crystal, symmetry, case, method, remark, result
α-V2O5, Pmmn, "P substituting for O (2-fold site), 1 in 20", r²SCAN, -, total spin magnetic moment of the cell 3 Bohr magnetons; largest local spin magnetic moment μ_spin 0.712 Bohr magnetons
tetragonal FeSc2S4, "I41/amd, no. 141", "cobalt-on-iron substitution (Co_Fe), 1 in 4", HSE06, -, total spin magnetic moment of the cell 15 Bohr magnetons; largest local spin magnetic moment μ_spin 3.496 Bohr magnetons
monoclinic CrSeI, "P21/m, no. 11", "sulfur-on-selenium substitution (S_Se), 1 in 8", r2SCAN+SOC, -, total spin magnetic moment of the cell 24.02 Bohr magnetons; largest local spin magnetic moment μ_spin 3.226 Bohr magnetons; highest atom-resolved orbital moment mL in absolute value 0.015 Bohr magnetons
Cu2ZnGeTe4, I-4, "Mn substituting for Zn, 1 in 4", optB88-vdW, "doubtful: the moment doesn't fit the electron count, so bands are partly filled on this k-mesh", total spin magnetic moment of the cell 4.863 Bohr magnetons; largest local spin magnetic moment μ_spin 4.409 Bohr magnetons
rhombohedral Mn3Nb2Ge, "R-3m, no. 166", "neutral germanium vacancy (V_Ge), 24-atom cell", HSEsol, doubtful, total spin magnetic moment of the cell 35.16 Bohr magnetons
hexagonal ZrS2 (zirconium disulfide), "P63mc, no. 186", "antimony-on-zirconium substitution (Sb_Zr), 1 in 8", rVV10, "doubtful: the moment doesn't fit the electron count, so bands are partly filled on this k-mesh", total spin magnetic moment of the cell 0.556 Bohr magnetons; largest local spin magnetic moment μ_spin 0.070 Bohr magnetons
aureolin (CoK3N6O12), -, "neutral potassium vacancy (V_K) (site 1 of 2), 44-atom cell", r2SCAN+rVV10, -, total spin magnetic moment of the cell 1 Bohr magnetons; largest local spin magnetic moment μ_spin 0.080 Bohr magnetons
hexagonal CdFrCl3, "P63/mmc, no. 194", "tellurium-on-chlorine substitution (Te_Cl), 1 in 18", EV93, -, total spin magnetic moment of the cell 1.001 Bohr magnetons; largest local spin magnetic moment μ_spin 0.478 Bohr magnetons
orthorhombic Ga5In3P2Sb6, "Pmm2, no. 25", "neutral phosphorus vacancy (V_P) (next to 4 Ga), 32-atom cell", LDA, doubtful, total spin magnetic moment of the cell 0.002 Bohr magnetons; largest local spin magnetic moment μ_spin 0.000 Bohr magnetons
Sc2V2O7, C2/m, "S substituting for O (2-fold site), 14.3% S", LDA+U, -, total spin magnetic moment of the cell 2 Bohr magnetons; largest local spin magnetic moment μ_spin 1.061 Bohr magnetons
trigonal Ga2In2SSe3, "P3m1, no. 156", "neutral gallium vacancy (V_Ga) (site 1 of 2), 32-atom cell", rev-vdW-DF2, "doubtful: the moment doesn't fit the electron count, so bands are partly filled on this k-mesh", total spin magnetic moment of the cell 0.778 Bohr magnetons; largest local spin magnetic moment μ_spin 0.064 Bohr magnetons
orthorhombic GaInMgO4, "Imma, no. 74", "neutral indium vacancy (V_In), 28-atom cell", GGA-PBEsol, -, total spin magnetic moment of the cell 3 Bohr magnetons; largest local spin magnetic moment μ_spin 0.393 Bohr magnetons
monoclinic Li2CsH3O3, "P21/m, no. 11", "phosphorus-on-oxygen substitution (P_O) (site 2 of 3), 4.17% P", r2SCAN+D3(BJ), doubtful: it relaxed to a cell whose proportions differ from the given one's by over 8%, total spin magnetic moment of the cell 1 Bohr magnetons; largest local spin magnetic moment μ_spin 0.113 Bohr magnetons
monoclinic Zn2Cd3S2Te3, "Cm, no. 8", "neutral hydrogen in an interstitial position (H_i), 30-atom cell", r2SCAN+D3(BJ)-ATM, "doubtful: the moment doesn't fit the electron count, so bands are partly filled on this k-mesh", total spin magnetic moment of the cell 0.778 Bohr magnetons; largest local spin magnetic moment μ_spin 0.084 Bohr magnetons
monoclinic Zn2HgS3, "Cm, no. 8", "arsenic-on-sulfur substitution (As_S) (next to 2 Hg and 2 Zn), 1 in 15", GAM, -, total spin magnetic moment of the cell 0.999 Bohr magnetons; largest local spin magnetic moment μ_spin 0.218 Bohr magnetons
orthorhombic Mo3WS6Se2, "Imm2, no. 44", "neutral hydrogen in an interstitial position (H_i), 24-atom cell", rVV10, doubtful, total spin magnetic moment of the cell 0.082 Bohr magnetons; largest local spin magnetic moment μ_spin 0.018 Bohr magnetons